{"formula": "SrScCuSSe2", "sg": "Cmcm", "xc": "PET-MAD-S 1.6 (machine-learned potential)", "bulk modulus K [GPa]": 59}
{"formula": "GdCd2", "sg": "P6/mmm", "case": "(11-20) surface, 9.8 Å film", "xc": "PBEsol", "DOS near EF (about ±0.2 eV) [states/eV per atom]": 1.140, "spin polarization near EF [%]": -20.33, "largest single-site spin moment (m_max) [μB]": 7.173}
{"formula": "Ni-Ag-Cu-In compound Ni₂AgCuIn₈", "sg": "P422", "xc": "PBEsol", "calculated band gap [eV]": 0.00}
{"formula": "cadmium mercury sulfide (CdHg₅S₆)", "sg": "P1", "case": "neutral Hg-on-S antisite defect (next to 2 Hg), 24 atoms per supercell", "xc": "rVV10", "calculated occupied-unoccupied gap [eV]": 0.138}
{"formula": "KC2N5H4O6", "sg": "P1", "xc": "r2SCAN+D3(BJ)", "E_f [eV atom⁻¹]": -0.53}
{"formula": "Hf-Co-Ni-Zn compound HfCoNiZn", "sg": "F4̄3m", "xc": "PBEsol+DMFT", "calculated band gap [eV]": 0.00}
{"formula": "In₂Al₄N₃P₃", "sg": "P1", "case": "Cd incorporated on the In sublattice (site 1 of 2), on 1 of 4 sublattice sites", "xc": "r2SCAN+SOC", "DOS near EF (about ±0.4 eV) [states/eV per atom]": 0.122}
{"formula": "HfZrS₂Se₂", "sg": "P3m1", "case": "Cl incorporated on the S sublattice (site 3 of 4), on 1 of 12 sublattice sites", "xc": "HSE06+D3(BJ)", "calculated occupied-unoccupied gap [eV]": 0.000}
{"formula": "tantalum nickel silicide (TaNiSi)", "sg": "P6̄2m", "case": "(101̄0) facet, 15.9 Å thick film", "xc": "HISS", "remark": "doubtful: it includes the strain energy of another functional's geometry", "surface formation energy [J/m2]": 3.07}
{"formula": "ordered InAs₀.₅Sb₀.₅ (100) surface", "sg": "P4/nmm", "case": "8.5 Å thick film", "xc": "PBEsol", "remark": "doubtful", "DOS near EF (about ±0.2 eV) [states/eV per atom]": 0.377}
{"formula": "Co-Pd-Ni compound Co₇Pd₄Ni₃", "sg": "P3m1", "xc": "SOGGA11", "DOS near EF (about ±0.4 eV) [states/eV per atom]": 1.254, "spin polarization near EF [%]": -53.26, "largest single-site spin moment (m_max) [μB]": 1.787}
{"formula": "MgCu₂SbS₄", "sg": "I4̄2m", "xc": "r²SCAN", "lattice parameter a [Å]": 5.577, "c-axis length [Å]": 10.96}